At the PBE+D4 level, Cu2Ga2S3Se in C2 shows a calculated smallest direct gap of 0.519 eV. Experiment gives CuGaS1.5Se0.5 (alloy, I-42d) an optical gap of 2.14 eV (absorption).
According to rSCAN, HfZrRu3N5 in Imm2 has a density of states within about 0.2 eV of the Fermi level of 0.403 states/eV per atom.
According to PBE+D3(BJ), Sb2S3 in C2/m has a lattice constant a of 14.04 Å, a lattice constant b of 3.799 Å, a lattice constant c of 9.007 Å, a density of 4.719 g/cm³, a mean distance to the nearest neighbour of 2.513 Å and a β of the conventional cell of 95.65 °. When Sb2S3 (stibnite, Pnma) is measured, the density is 4.5 g/cm³ (printed as specific gravity).
According to SCAN, CuPt-type InGaAs2 (remark: doubtful: it includes the strain energy of another functional's geometry) has a formation energy of -0.33 eV per atom.
According to MACE-MPA-0 (machine-learned potential), Na2TaNbO6 in Amm2 has a lowest optical phonon at the zone centre (negative if imaginary) of 60.92 cm⁻¹.
At the DFT (PBEsol) level, InGaS3 in C2/m shows an electron effective mass of 0.12 electron masses.
At the DFT-LDA level, 211 MAX phase Zr2AlC shows a volume of 16.6 Å³ per atom.
According to PET-MAD-S 1.6 (machine-learned potential), Ca3Hf3Sn2C2 in P-4m2 has a formation energy of -0.43 eV per atom.
According to r2SCAN meta-GGA, In2AlAsSb2 in Imm2 (at 1.5 GPa) has a volume of 29.9 Å³ per atom.
According to DFT (PBE), NbTa2O6 in P-3m1 (+2.4% biaxial strain in the (0001) plane) has a lattice constant a of 3.714 Å, a lattice constant c of 7.945 Å, a density of 9.638 g/cm³, a mean distance to the nearest neighbour of 2.094 Å, a shortest distance from Ta to its first shell of neighbours of 2.018 Å and a longest distance from Ta to its first shell of neighbours of 2.250 Å.
According to DFT (PBEsol), ZnPb4Se5 in I-4m2 has a formation energy of -0.31 eV per atom.
At the PET-OMat-S (machine-learned potential) level, SnSi4 in R-3m (-1.2% biaxial strain in the (10-10) plane) shows a volume of 22.8 Å³ per atom.